| crystal | case | method | remark | energy above the polar orthorhombic phase (Pca2_1) [meV per formula unit] |
|---|---|---|---|---|
| tetragonal P42/nmc HfO2 with Ce substituting 25% of the cations | stress-free, one quasi-random Hf24Ce8O64 cell | r²SCAN+rVV10 | this method missed its lab check; the tetragonal cell is distorted, and is tetragonal only on average | 14.8 |
| P42/nmc-phase HfO2 whose cation sites are 3.12% Nb and whose anion sites are 1.56% N | stress-free, one quasi-random Hf31NbO63N cell | r2SCAN | the same calculation in r2SCAN+rVV10 missed its lab check; the tetragonal cell has distorted in this method | 68.7 |
| P21/c ZrO2 with 9.38% of the cations replaced by Ti | stress-free, one quasi-random Zr29Ti3O64 cell | r2SCAN | not checked against measurements | -49.5 |
| tetragonal P42/nmc Hf0.5Zr0.5O2 with La substituting 12.5% of the cation sites and charge-compensating vacancies on 3.12% of the O sites | stress-free, one quasi-random Hf14Zr14La4O62 cell | r²SCAN+rVV10 | this method missed its lab check; the tetragonal cell is distorted, and is tetragonal only on average | -29.7 |